| crystal | symmetry | system | theory | remark | result |
|---|---|---|---|---|---|
| tetragonal Zr4MoAl3 | I4/mmm | - | HSE06 | doubtful: it includes the strain energy of another functional's geometry | E_form -0.39 eV/atom |
| rhombohedral Nb3C2 | R-3c | - | HSE06 | - | density of states within about 0.2 eV of the Fermi energy 0.428 states/eV per atom |
| orthorhombic AtI3 | Cmc21 | - | rVV10 | without LO-TO splitting | maximum zone-center phonon frequency (no LO-TO splitting) 129 cm⁻¹ |
| monoclinic Ti4CO | P2/m | - | LDA | - | lowest optical phonon frequency at Γ (imaginary shown as negative) 183.7 cm⁻¹ |
| orthorhombic NaLiBeS2 | Ima2 | - | r2SCAN | - | maximum zone-centre phonon frequency ω_max of the modelled cell 606.2 cm⁻¹ |
| cubic Be2Au | Fd-3m | - | PBEsol | - | E_form -0.17 eV/atom |
| CdZn2SSe2 | Cm | - | PET-MAD-S 1.6 (machine-learned potential) | - | E_form -0.86 eV/atom |
| cubic NbMnRuIr | F-43m | biaxial ε∥ = +1%, (111) plane | HSE06 | - | net magnetization 1.24 μB per atom |
| orthorhombic FeAlF5 | Immm | - | MACE-MPA-0 (machine-learned potential) | without LO-TO splitting | maximum zone-center phonon frequency (no LO-TO splitting) 635 cm⁻¹ |
| trigonal hafnium tungstate | P-3m1 | biaxial ε∥ = -0.8%, (0001) plane | LDA+SOC | - | theoretical minimum direct band gap 3.483 eV |
| trigonal GaIn3N3As | P3m1 | - | PBEsol | - | incompressibility 105 GPa |
| orthorhombic arsenic(III) fluoride | Cmcm | - | GW (G0W0@HSE06) | - | theoretical energy band gap 6.95 eV |